Simulation summary

| formula | space group | system | functional | remark | vacuum work function [eV] | measured |
|---|---|---|---|---|---|---|
| Ta2NbAsP2(110) surface | Amm2 | 9.5 Å thin film | r²SCAN | - | 4.47 | - |
| ZrSnS2Se2 | - | Al substituting for Sn in a sheet, under -0.5% of biaxial strain in its plane, 25% Al | optB88-vdW | doubtful | 6.57 | - |
| Rh2CuAl3 | P4/mmm | (101) surface, 11.2 Å film | HISS | - | 4.02 | - |
| Ta2CrSe6 | C2/m | two-dimensional structure, 2-layer slab | r2SCAN+rVV10 | - | 5.02 | - |
| Pd3S(100) surface | Cmcm | 3.7 Å thin film | HSE06 | doubtful | 4.38 | - |
| V4InC2As | P-6m2 | (11-20) surface, 7.6 Å film | rev-vdW-DF2 | - | 4.27 | - |
| La3Mn2N5 | Immm | (100) surface, 5.4 Å film | r²SCAN | not the ground state; doubtful: the cell's symmetry or starting geometry may have kept it from a lower structure | 3.07 | - |
| AgCu3Al3(11-20) surface | R3m | 5.5 Å thin film | LDA | doubtful: the cells may differ in a second way, such as a distortion that only some of them made, so their differences needn't come from the stated change | 4.47 | - |
| hcp Au | P63/mmc | (11-20) surface, 4.3 Å film | r²SCAN | doubtful | 5.28 | Au (Fm-3m): work function 4.9 eV (value at 0 K) |
| Pd3In2As | Cmc21 | (100) surface, 11.6 Å film | HSE06 | doubtful: the cells may differ in a second way, such as a distortion that only some of them made, so their differences needn't come from the stated change | 4.23 | - |
| VRuGa(100) surface | I4mm | 10.5 Å thin film | PBEsol | - | 4.28 | - |
| Sr2Cu(100) surface | I4/mcm | 11.4 Å thin film | HISS | doubtful: the cells may differ in a second way, such as a distortion that only some of them made, so their differences needn't come from the stated change | 2.46 | - |
| Heusler TaNi2Al(110) surface | - | 12.6 Å thin film | HSE06 | - | 4.48 | - |
| TiCo2Al(100) surface | Imm2 | 9.2 Å thin film | r²SCAN | doubtful: a missing or small moment may come from starting with too little spin, or none | 4.43 | - |
| Sc2Pt4AlGe | Amm2 | (010) surface, 8.8 Å film | r2SCAN+SOC | - | 4.06 | - |
| ZrCoGe(010) surface | Pnma | 7.8 Å thin film | PBEsol | - | 4.31 | - |